Calculated properties

bare tungsten(110), reaction MoCp2H2 → MoH(C5H5)2* + H* (MoCp2H2 = bis(cyclopentadienyl)dihydridomolybdenum) at a full inhibitor layer of bis(dimethylamino)dimethylsilane (bound by SiMe2(NMe2)2 → SiC4H12N* + C2H6N*; 1.3 per nm²), 1.48 nm² periodic slab model by rev-vdW-DF2//r²SCAN+rVV10 (remark: not checked against measurements; the inhibitors move aside, over an unknown barrier; the top may be a constrained point on the way into the layer) → transition-state energy (relative to the separated reactants) 1.62 eV, shift of the transition-state energy by the inhibitor (inhibited less uninhibited surface, each at its best site) 6.10 eV
amorphous SiO2 with 4.1 OH/nm², reaction O-H* + HfCpCl3 → O-HfCl3* + CpH (HfCpCl3 = trichloro(cyclopentadienyl)hafnium) at a full inhibitor layer of (dimethylamino)trimethylsilane (bound by SiMe3(NMe2) + H* → SiC3H9* + C2H7N; 2.8 per nm²), less one molecule per cell,, 1.45 nm² periodic slab model by r²SCAN+rVV10 (remark: not checked against measurements; one patch of a glass that a learned potential made; the slab has a lower form) → transition-state energy (relative to the separated reactants) 0.71 eV, activation barrier (from the adsorbed state) 1.46 eV, shift of the transition-state energy by the inhibitor (inhibited less uninhibited surface, each at its best site) 0.73 eV, reaction energy (from the separated reactants to the adsorbed products) -0.40 eV, reaction energy (from the separated reactants to the separated products) 0.09 eV
bare ruthenium(0001), reaction [C5HF6O2]* + Hf(NMe2)4 → NMe2* + [C5HF6O2]Hf(NMe2)3* (Hf(NMe2)4 = tetrakis(dimethylamido)hafnium) at a full inhibitor layer of hexafluoroacetylacetone (enol) (bound by Hhfac → C5HO2F6* + ½ H2; 2.5 per nm²), 1.57 nm² periodic slab model by rev-vdW-DF2//r²SCAN+rVV10 (remark: not checked against measurements; from a constrained structure, not a true saddle) → transition-state energy (relative to the separated reactants) 2.41 eV, activation barrier (from the adsorbed state) 3.14 eV
a-Si3N4 with 4.3 NH2/nm² and 4.3 NH/nm², reaction N-H* + Ru(tmm)(CO)3 → N-Ru(CO)3(tmm·H)* (Ru(tmm)(CO)3 = tricarbonyl(trimethylenemethane)ruthenium) at a full inhibitor layer of benzotriazole (bound by benzotriazole + NH2* → C6H4N3* + NH3; 3.4 per nm²), less one molecule per cell,, 1.16 nm² periodic slab model by ωB97M-V//r²SCAN+rVV10 (remark: not checked against measurements; from a constrained structure, not a true saddle; its edge-sharing tetrahedra may be unusually reactive; one patch of a glass that a learned potential made; the slab has a lower form; the true top may be higher) → transition-state energy (relative to the separated reactants) 0.64 eV, activation barrier (from the adsorbed state) 1.46 eV, shift of the transition-state energy by the inhibitor (inhibited less uninhibited surface, each at its best site) 0.09 eV
amorphous Al2O3 with 7.2 OH/nm², reaction [C2H3O2]* + Mo(MeCp)(CO)2(NO) → [C2H3O2]Mo(MeCp)(CO)(NO)* + CO (Mo(MeCp)(CO)2(NO) = dicarbonyl(methylcyclopentadienyl)(nitrosyl)molybdenum) at a full inhibitor layer of acetic acid (bound by AcOH + OH* → C2H3O2* + H2O; 5.4 per nm²), 1.11 nm² periodic slab model by HSE06-D3(BJ)//r²SCAN+rVV10 (remark: not checked against measurements; from a constrained structure, not a true saddle; one patch of a glass that a learned potential made; the reference layer relaxed to a lower form; the slab has a lower form) → transition-state energy (relative to the separated reactants) 1.06 eV, activation barrier (from the adsorbed state) 1.71 eV